Calculated properties

Q: What does r²SCAN+rVV10 give for La,W-codoped polar orthorhombic ZrO2 (Pca2₁) with 12.5% La and 6.25% W on the cation sites (stress-free, one quasi-random Zr26La4W2O64 cell) (remark: not checked against measurements)?
A: The mean high-frequency relative permittivity is 5.06.

Task: estimate the r2SCAN meta-GGA result for N on O's site next to Sn on Hf's site in monoclinic HfO2 (P21/c) (charge +1, on the O site with 3 Hf at 2.04 to 2.14 Å) (remark: such values missed their lab check).
Answer: O 1s binding energy shift relative to defect-free bulk in the initial-state approximation (single atom 4.4 Å from the defect centre) 0.31 eV and O 1s binding energy shift relative to defect-free bulk in the initial-state approximation (single atom 4.9 Å from the defect centre) 0.39 eV

Task: estimate the PBEsol on HSE06 geometries result for an Os-for-Si substitution in β-silicon nitride (charge +1, spin 1/2, about Cs symmetry, nucleus: Si with 4 N at 1.73 Å, 5.36 Å from the atom with the most spin, mean of 2 alike).
Answer: Voronoi spin population of the atom 0.002 electrons

Q: What does harmonic transition-state theory on optB88-vdW//rev-vdW-DF2 give for the reaction RhCl(CO)2* → RhCl(CO)* + CO* on Rh(211) precovered with 7.5 CO per nm² (1.07 nm² cell) (remark: the same calculation in rev-vdW-DF2 missed its lab check on clean surfaces' barriers; the saddle has no imaginary mode on a rigid slab; the saddle is mainly another motion than the bond's breaking; may be too fast, as any rise to the separated fragments isn't counted)?
A: The log10 of the forward rate constant in s⁻¹ at 200 °C is 11.1, the log10 of the forward rate constant in s⁻¹ at 300 °C is 11.3 and the log10 of the forward rate constant in s⁻¹ at 400 °C is 11.5.

Task: estimate the G0W0@ωB97X-D3(BJ)//ωB97X-D3(BJ) result for gaseous WF6(thf) (name: hexafluoro(tetrahydrofuran)tungsten) (remark: not checked against measurements).
Answer: electron binding energy of occupied level 1, numbered downward from the highest with degenerate levels taken together 11.5 eV, electron binding energy of occupied level 2, numbered downward from the highest with degenerate levels taken together 13.2 eV, electron binding energy of occupied level 3, numbered downward from the highest with degenerate levels taken together 13.3 eV, electron binding energy of occupied level 4, numbered downward from the highest with degenerate levels taken together 13.5 eV, electron binding energy of occupied level 5, numbered downward from the highest with degenerate levels taken together 13.7 eV and electron binding energy of occupied level 6, numbered downward from the highest with degenerate levels taken together 13.8 eV

Q: What does optB88-vdW on rev-vdW-DF2 geometries give for an ordered monolayer of the thiol C12H10S (R-SH → RS* + ½ H2, R = biphenyl-4-yl) on pristine NiAl(110) (3.46 molecules per nm², 2 per cell) (remark: this kind of calculation missed its lab check; such changes were mostly too negative; noisy by about 0.05 eV)?
A: The work function change upon coating is -1.15 eV.

Task: estimate the r2SCAN meta-GGA result for Ni at the (11-23)[1-100] symmetric tilt grain boundary in hcp Ru (substituting for Ru 1.7 Å from the boundary plane, one solute atom per 0.83 nm²) (remark: this method missed its lab check).
Answer: energy change on moving the solute from a substitutional site in bulk Ru to the segregation site -0.31 eV

Task: estimate the r²SCAN molecular dynamics result for one impact of a neutral 50 eV Ar atom on pristine Si0.5Ge0.5(100) in the p(2×2) asymmetric-dimer configuration (incident along the normal, aimed at a point 0.1 Å from the middle of the widest gap between the top atoms, on a line that passes 0.51 Å from Ge 2.9 Å below the top and 1.52 Å from Ge 4.3 Å below the top, slab at 0 K) (remark: one trajectory, not a mean).
Answer: nearest approach of the impinging particle to any germanium atom 1.40 Å, nearest approach of the impinging particle to any silicon atom 1.82 Å, energy of the most energetic Si recoil in the target 8.92 eV and energy of the most energetic Ge recoil in the target 23.66 eV

Q: What does LAK on r²SCAN geometries give for a Zn atom (bonded to 4 O; 1.92 Å from the defect) at an O vacancy (charge +2; the missing O was bonded to 4 Zn; nearest metals Zn at 1.9 Å, Zn at 2.1 Å, Zn at 2.4 Å, Zn at 3.0 Å and Zn at 3.3 Å) in amorphous Ga-Zn-O with Ga:Zn = 1:2 (remark: such values missed their lab check; a learned potential made the glass)?
A: The ⁶⁷Zn quadrupolar coupling constant C_Q is 30.2 MHz.

Task: estimate the HISS result for a vacancy of C next to interstitial H in 4H-SiC (P63mc) (on the quasi-cubic site of C, net spin 1 μB at charge +2 and 0 μB at charge +1, in a metastable form at charge +2) (remark: one charge is never the lowest (negative U); one vibration describes it poorly; such barriers missed their lab check, and real ones can be far lower).
Answer: activation barrier for capture of a hole at charge +1, Marcus model 0.01 eV

Q: What does HSE06 on r²SCAN+rVV10 geometries give for polar orthorhombic (Pca21) Hf0.5Zr0.5O2 with Ga on 9.38% of the cation sites and V on 9.38% of the cation sites (stress-free, one quasi-random Hf13Zr13Ga3V3O64 cell) (remark: not checked against measurements)?
A: The theoretical electronic band gap (counting any defect levels) is 3.27 eV.

Task: estimate the PBEsol ΔSCF on r²SCAN+rVV10 geometries result for a C atom (bonded to 2 H, N and C; one of 2 alike) of intact adsorbed HNEt2 on bare Cu(111) (coverage 1.14 per nm²) (remark: its lab check passed, but had no case like this; the hole is probably overscreened in this small cell).
Answer: BE(C 1s) relative to the Fermi edge with single-line experimental calibration 285.72 eV

Task: estimate the r²SCAN+rVV10 on rev-vdW-DF2 geometries result for an ordered monolayer of the phosphonic acid C6H6F9O3P (R-PO(OH)2 → RPO3H* + H*, R = 1H,1H,2H,2H-perfluorohexyl, H* on a surface anion) on bare ZnO(10-10) in the wurtzite structure (2.98 molecules per nm², 1 per cell) (remark: this kind of calculation missed its lab check; such changes were mostly too negative).
Answer: work function shift ΔΦ on coating (vacuum-level step, excluding band bending) 0.98 eV

Task: estimate the r2SCAN meta-GGA result for an O atom (neighbours Ga at 1.86 Å (which has 4 O), Ga at 1.92 Å (5 O), Ga at 1.98 Å (6 O)) in Ga2O3 with an amorphous structure (defect-free, quenched sample 8) (remark: not checked against measurements; a learned potential made the glass).
Answer: initial-state ΔBE(O 1s) vs. the O mean in the defect-free film -0.80 eV

Q: What does rev-vdW-DF2 give for the band of the symmetric Pt-C stretch of CH3 bonded to Pt (one mode per cell) at the reacting site after the step Pt(MeCp)Me3 → Pt(MeCp)Me2* + Me* on clean Ir(111) (1.0 nm² cell) (remark: such values missed their lab check in r2SCAN+rVV10; other bonds also changed, which the equation doesn't show; the product may have lower forms)?
A: The harm. freq. is 502 cm^-1.

Task: estimate the r²SCAN ΔSCF result for O on As's site next to a vacancy of Al in zinc-blende AlAs (F-43m) (charge -2, atom: O with 3 Al at 1.91 Å, part of the defect) (remark: such values missed their lab check; one k-point can split like atoms by about 0.3 eV).
Answer: O 1s core-level binding energy shift relative to substitutional O on the As site in charge state +1 -0.82 eV, initial-state term of ΔEB(O 1s) (reference: O on the As site, defect charge +1) -0.92 eV and final-state contribution to the O 1s core-level shift relative to O on the As site in charge state +1 0.10 eV

Task: estimate the DLPNO-CCSD(T)/CBS//B3LYP-D4 plus ωB97M-V/SMD solvation result for the aqueous cleavage of the Si-C bond of Si(OH)3-C2H5 (a cluster model of a low-k film, as made or after a plasma) by HF2⁻ (3 further explicit waters, etchant at 1 mol/L, an alternative to the lowest path found, dissociative path) (remark: this method missed its lab check; rough, as a constrained structure stands in for a saddle).
Answer: activation free energy at 25 °C (largest rise from the reactants or any earlier minimum) 199.7 kJ/mol

Q: What does r²SCAN+rVV10//rev-vdW-DF2 give for the elementary step NH* → H* + N* on NH/Mo(321) (14.4 NH nm⁻² preadsorbed) (1.11 nm² cell) (remark: the same calculation in rev-vdW-DF2 missed its lab check on clean surfaces' barriers; the layer rearranges into a higher form than its reference, and a lower one may exist; the search may have missed a lower arrangement of the layer)?
A: The activation barrier relative to the adsorbed reactant is 0.97 eV, the activation energy of the reverse reaction from the separately adsorbed products is 1.49 eV and the ΔETS relative to the clean surface (gas-phase reference for both) is 0.92 eV.

Q: What does PBEsol ΔSCF on r²SCAN+rVV10 geometries give for an O atom (bonded to H and C; accepting an H bond from O, donating an H bond to O) of intact adsorbed acetic acid on hydroxylated (0001) surface of α-Al2O3 with OH coverages of 5.1 nm⁻² (terminal) and 5.1 nm⁻² (bridging) (coverage 0.73 per nm²) (remark: a bond of the surface opens)?
A: The O 1s binding energy (referenced to the vacuum level of the adsorbate-free surface, calibrated to one measured line) is 539.85 eV and the O 1s binding energy shift relative to the substrate peak is 3.34 eV.

Task: estimate the ωB97M-V/SMD//B3LYP-D4 result for the first transition state of the HF2⁻ (with NH4⁺) cleavage of the Ge-Si bond in Ge(OH)3-SiH3, a cluster model of SiGe, in water (3 further explicit waters, etchant at 1 mol/L, its parts already together, associative path; at this point: Ge-F forms).
Answer: Ge–Si(leaving group) Wiberg bond index 0.91, net atomic charge of the germanium centre from intrinsic atomic orbitals 1.31 e, IAO charge on the leaving Si 0.45 e and Wiberg index for the partially formed Ge-F bond 0.18

Q: What does r2SCAN meta-GGA give for an O atom (bonded to 2 In and 1 Ga; 3.91 Å from the defect) at interstitial H (charge +1; as a hydroxyl; nearest metals Ga at 2.2 Å, Ga at 2.4 Å, Ga at 2.5 Å, In at 2.9 Å and Ga at 3.3 Å) in amorphous In-Ga-O with In:Ga = 1:2 (remark: not checked against measurements; a learned potential made the glass; without the cell's charged background, about 0.2 eV higher per unit of positive charge; with the core hole its sign may differ)?
A: The initial-state ΔBE(O 1s) vs. the O mean in the defect-free film is 0.55 eV and the initial-state O 1s core-level binding energy shift relative to the same atom in the defect-free structure is 0.31 eV.

Q: What does HSE06 hybrid DFT give for substitutional As adjacent to substitutional C in germanium-I (net spin 0 μB at charge +1 and 1 μB at charge 0) (remark: the pair isn't bound at some charges)?
A: The (0/1+) thermodynamic transition level above the valence band edge is 0.41 eV and the (0/1+) thermodynamic transition level below the conduction band edge is 0.38 eV.

Q: What does r²SCAN+rVV10 give for an N atom (in C4H12N2Sn; bonded to 2 C and Sn, and to Al of the surface) of reacted Sn(NMe2)4 (split into C4H12N2Sn (on Al and N), C2H6N (on Al and N) and C2H6N (on Al)) on bare AlN(10-10) (coverage 0.59 per nm²) (remark: other products may be lower)?
A: The d(N–C) is 1.47 Å, the d(N–Sn) is 2.48 Å, the adsorbate–substrate bond distance d(N–Al) is 1.93 Å and the z − z(top heavy atom of the adsorbate-free surface) is 1.9 Å.

Q: What does PBEsol on HSE06 geometries give for a B-on-N antisite adjacent to a Mg-for-B substitution in h-boron nitride (at the measured lattice, charge 0, spin 1/2, about C1 symmetry, nucleus: B with 2 B at 1.60 to 1.61 Å, part of the defect and with the most spin)?
A: The isotropic ¹¹B hyperfine coupling constant is 143 MHz, the axial part b of the boron-11 hyperfine tensor (where A∥ = a + 2b) is 28.2 MHz, the CQ(¹¹B) is -5.60 MHz and the Voronoi spin population of the atom is 0.492 electrons.